Calculated properties

Task: estimate the HSE06 result for Nb substituting for Si in alpha-quartz silicon dioxide (space group P3₂21, no. 154) (charge -1, spin 1, about C2 symmetry, nucleus: O with 1 Si at 1.58 Å and 1 Nb at 2.02 Å, 2.02 Å from the atom with the most spin, mean of 2 alike).
Answer: principal component of A(¹⁷O) with the smallest absolute value 0.94 MHz, intermediate-magnitude principal value of the ¹⁷O hyperfine tensor -2.28 MHz, principal component of A(¹⁷O) with the largest absolute value 8.15 MHz and A_iso^core(¹⁷O) 3.70 MHz

Q: What does HSE06 give for Y substituting for Hf in monoclinic hafnia (space group P2₁/c, no. 14) (charge +1, spin 1, about C1 symmetry, nucleus: O with 2 Hf at 2.14 to 2.17 Å and 1 Y at 2.36 Å, with the most spin) (remark: a lower, rearranged state exists)?
A: The principal component of A(¹⁷O) with the smallest absolute value is 38.3 MHz, the intermediate-magnitude principal value of the ¹⁷O hyperfine tensor is 38.5 MHz, the principal component of A(¹⁷O) with the largest absolute value is -143 MHz and the A_iso^core(¹⁷O) is 51.1 MHz.